Task: estimate the r2SCAN result for wurtzite-type GaN with calcium substituted on 25% and tantalum on 12.5% of the cation sites (stress-free, one quasi-random Ga30Ca12Ta6N48 cell, uniform polarization reversal through the layered hexagonal structure) (remark: not checked against measurements).
Answer: barrier height for polarization switching 230.4 meV per formula unit, energy difference between the reversed and initial states at fixed dopant positions 13.6 meV per formula unit and Ps = ΔP/2 along the c axis 116.7 μC cm⁻²

Task: estimate the r²SCAN+rVV10 result for polar orthorhombic (Pca21) Hf₀.₅Zr₀.₅O₂ with Y on 6.25% of the cation sites and compensating vacancies on 1.56% of the O sites ((111) film at -1% biaxial strain, one quasi-random Hf15Zr15Y2O63 cell, uniform polarization reversal with the polar and spacer layers swapping roles) (remark: not checked against measurements).
Answer: barrier height for polarization switching 49.1 meV per formula unit, energy difference between the reversed and initial states at fixed dopant positions 18.4 meV per formula unit, Ps = ΔP/2 along the c axis 51.1 μC cm⁻² and spontaneous polarization Ps perpendicular to the film plane 30.1 μC cm⁻²